* Ti2ZrMoC4 (R3m, no. 160), neutral molybdenum antisite on the zirconium site, 32-atom cell, chemical potentials of the pure elements: BLYP (remark: doubtful: it includes the strain energy of another functional's geometry) formation enthalpy 1.6 eV
* Sr3InO (Pmma, no. 51), neutral indium monovacancy, 30-atom cell, chemical potentials of the pure elements: hybrid DFT (HSE06) (remark: doubtful: it includes the strain energy of another functional's geometry) formation enthalpy 1.2 eV
* CaAu2Si2 (I4/mmm), neutral Au vacancy, 25-atom cell, from the pure elements: hybrid DFT (HSE06) (remark: doubtful: it includes the strain energy of another functional's geometry) formation enthalpy 1.1 eV
* Mg2BiN (R-3m, no. 166), neutral magnesium antisite on the bismuth site, 28-atom cell, chemical potentials of the pure elements: WC (remark: doubtful: it includes the strain energy of another functional's geometry) formation enthalpy 0.2 eV
* Li4Ca3Si2N6 (C2/m, no. 12), neutral nitrogen monovacancy (4-fold site), 30-atom cell, chemical potentials of the pure elements: DFT-PBEsol formation enthalpy 4.4 eV
* VMoMnFeAl (R3m, no. 160), neutral vanadium antisite on the aluminum site, 35-atom cell, chemical potentials of the pure elements: SCAN+rVV10 (remark: doubtful: it includes the strain energy of another functional's geometry) formation enthalpy 1.1 eV
* K2NbSnO6 (Fm-3m), neutral Nb-on-Sn antisite, 40-atom cell, from the pure elements: r²SCAN+rVV10 formation enthalpy -6.3 eV
* CdZn6Se7 (R3m, no. 160), neutral oxygen interstitial defect, 42-atom cell, chemical potentials of the pure elements: r²SCAN+D3(BJ)-ATM (remark: doubtful: it includes the strain energy of another functional's geometry) formation enthalpy 0.0 eV
* SrZn2Al6 (P4/mmm, no. 123), neutral zinc monovacancy, 36-atom cell, chemical potentials of the pure elements: rev-vdW-DF2 (remark: doubtful: it includes the strain energy of another functional's geometry) formation enthalpy 0.7 eV
* Sc6ZnIn (P4/mmm, no. 123), neutral scandium monovacancy (next to 4 In and 8 Sc), 32-atom cell, chemical potentials of the pure elements: hybrid DFT (HSE06) (remark: doubtful: it includes the strain energy of another functional's geometry) formation enthalpy 1.1 eV
* TaIrCoAl (R3m, no. 160), neutral iridium monovacancy, 32-atom cell, chemical potentials of the pure elements: DFT (r2SCAN) (remark: doubtful: it includes the strain energy of another functional's geometry) formation enthalpy 3.8 eV
* BaPd8P2 (C2/m), neutral P vacancy, 33-atom cell, from the pure elements: r²SCAN+SOC (remark: doubtful: it includes the strain energy of another functional's geometry) formation enthalpy 3.0 eV
* Ga6N5As (Cm, no. 8), neutral gallium monovacancy (site 5 of 6), 24-atom cell, chemical potentials of the pure elements: PET-OMat-S (machine-learned potential) (remark: doubtful: a label or description may not fit the structure that was computed) formation enthalpy 2.0 eV
* ordered In0.375Ga0.125Al0.5N (Cm, no. 8), neutral nitrogen monovacancy (site 2 of 8), 32-atom cell, chemical potentials of the pure elements: DFT (r2SCAN) formation enthalpy 4.2 eV
* CuAlSnSe4 (Imma, no. 74), neutral selenium monovacancy (next to 2 Al, 1 Cu and 1 Sn), 28-atom cell, chemical potentials of the pure elements: r²SCAN+rVV10 formation enthalpy 2.4 eV
* Sc2Rh6B (Fm-3m, no. 225), neutral rhodium antisite on the scandium site, 36-atom cell, chemical potentials of the pure elements: SCAN+rVV10 (remark: doubtful: it includes the strain energy of another functional's geometry) formation enthalpy 4.0 eV
* InGa3P2As2 (Pmm2), neutral P vacancy (next to 2 Ga and 2 In), 32-atom cell, from the pure elements: PBEsol+D3 (remark: doubtful: it includes the strain energy of another functional's geometry) formation enthalpy 2.9 eV
* Pb5CdS3Se3 (Pmm2, no. 25), neutral cadmium self-interstitial, 24-atom cell, chemical potentials of the pure elements: vdW-DF3-opt2 formation enthalpy 1.6 eV
* TiTa3W2N6 (P3m1), neutral N vacancy (site 1 of 6), 48-atom cell, from the pure elements: PET-OMat-S (machine-learned potential) formation enthalpy 4.1 eV
* Ti4SnBiN2 (P-6m2, no. 187), neutral titanium monovacancy (site 1 of 2), 32-atom cell, chemical potentials of the pure elements: BLYP (remark: doubtful: it includes the strain energy of another functional's geometry) formation enthalpy 1.0 eV
* MgZn5Se2Te4 (P3m1, no. 156), neutral selenium antisite on the tellurium site (site 4 of 4), 36-atom cell, chemical potentials of the pure elements: hybrid DFT (HSE06) (remark: doubtful: it includes the strain energy of another functional's geometry) formation enthalpy -0.5 eV
* Sr2CuF6 (Cmce), neutral F vacancy (3-fold site), 36-atom cell, from the pure elements: DFT (r2SCAN) (remark: doubtful: it includes the strain energy of another functional's geometry) formation enthalpy 4.3 eV
* As10Te3 (R-3m, no. 166), neutral arsenic monovacancy (site 1 of 5), 52-atom cell, As-rich growth conditions: rVV10 formation enthalpy 1.4 eV
* CuGaSn3O8 (Cm, no. 8), neutral oxygen monovacancy (site 4 of 6), 26-atom cell, chemical potentials of the pure elements: DFT (r2SCAN) formation enthalpy 4.2 eV
* CaFeNiSi2 (I-4m2, no. 119), neutral silicon monovacancy, 45-atom cell, chemical potentials of the pure elements: MACE-MPA-0 (machine-learned potential) formation enthalpy 3.0 eV
* Ca4RhPd3 (P4/mmm, no. 123), neutral rhodium antisite on the calcium site, 32-atom cell, chemical potentials of the pure elements: SevenNet-l3i5 (machine-learned potential) formation enthalpy 1.9 eV
* Ra2CdBi2 (Ibam, no. 72), neutral cadmium self-interstitial, 30-atom cell, chemical potentials of the pure elements: hybrid DFT (HSE06) (remark: doubtful: it includes the strain energy of another functional's geometry) formation enthalpy 1.0 eV
* UAsS (I4/mmm, no. 139), neutral arsenic monovacancy, 30-atom cell, chemical potentials of the pure elements: rVV10 (remark: doubtful: it includes the strain energy of another functional's geometry) formation enthalpy 0.7 eV
* Pb4SSeTe2 (P2/m), neutral S-on-Te antisite (site 2 of 2), 32-atom cell, from the pure elements: LAK (remark: doubtful: the cells may differ in a second way, such as a distortion that only some of them made, so their differences needn't come from the stated change) formation enthalpy -0.5 eV
* ZrInSb2 (Amm2, no. 38), neutral zirconium antisite on the antimony site (5-fold site), 24-atom cell, chemical potentials of the pure elements: hybrid DFT (HSE06) (remark: doubtful: it includes the strain energy of another functional's geometry) formation enthalpy 2.0 eV
* Ga2PAs (Pmc21), neutral Ga vacancy (site 3 of 4), 32-atom cell, from the pure elements: PET-OMat-S+D3(BJ) (machine-learned potential) formation enthalpy 3.2 eV
* Cu14ZnIn (P4/mmm), neutral Cu vacancy (site 4 of 5), 32-atom cell, from the pure elements: DFT (r2SCAN) formation enthalpy 1.3 eV